{"formula": "amorphous HfO2 with 6.7 OH per nm²", "case": "H2 adsorbed on a full inhibitor layer of bis(dimethylamino)dimethylsilane (bound by SiMe2(NMe2)2 + H* → SiC4H12N* + C2H7N; 1.7 per nm²), 1.19 nm² cell", "xc": "transition-state theory on r2SCAN+rVV10", "remark": "this method missed its lab check on layers' densities and losses; one patch of a glass that a learned potential made", "log10 of the prefactor of molecular desorption in s⁻¹ (250 °C)": 12.0, "log10 of the rate constant of molecular desorption in s⁻¹ (150 °C)": 12.4, "log10 of the rate constant of molecular desorption in s⁻¹ (250 °C)": 12.3, "log10 of the rate constant of molecular desorption in s⁻¹ (350 °C)": 12.2, "log10 of the rate constant of molecular desorption in s⁻¹ (450 °C)": 12.2}
{"formula": "amorphous TiO2 with 4.1×10¹⁴ OH/cm²", "case": "H2 adsorbed on a full inhibitor layer of ethanol (bound by EtOH + OH* → C2H5O* + H2O; 4.1 per nm²), 1.46 nm² cell", "xc": "transition-state theory on r2SCAN+rVV10", "remark": "this method missed its lab check on layers' densities and losses; one patch of a glass that a learned potential made", "log10 of the prefactor of molecular desorption in s⁻¹ (250 °C)": 12.7, "log10 of the rate constant of molecular desorption in s⁻¹ (150 °C)": 12.7, "log10 of the rate constant of molecular desorption in s⁻¹ (250 °C)": 12.7, "log10 of the rate constant of molecular desorption in s⁻¹ (350 °C)": 12.7, "log10 of the rate constant of molecular desorption in s⁻¹ (450 °C)": 12.7}
{"formula": "methylated a-SiO2 representing SiOCH, with surface densities of 2.8 nm⁻² for Si-CH3 and 1.4 nm⁻² for OH", "case": "H2 adsorbed on a full inhibitor layer of butyl(dimethylamino)dimethylsilane (bound by SiMe2(nBu)(NMe2) + H* → SiC6H15* + C2H7N; 0.7 per nm²), 1.45 nm² cell", "xc": "transition-state theory on r2SCAN+rVV10", "remark": "this method missed its lab check on layers' densities and losses; one patch of a glass that a learned potential made; the slab may have a lower form", "log10 of the prefactor of molecular desorption in s⁻¹ (250 °C)": 10.6, "log10 of the rate constant of molecular desorption in s⁻¹ (150 °C)": 11.4, "log10 of the rate constant of molecular desorption in s⁻¹ (250 °C)": 11.2, "log10 of the rate constant of molecular desorption in s⁻¹ (350 °C)": 11.1, "log10 of the rate constant of molecular desorption in s⁻¹ (450 °C)": 11.0}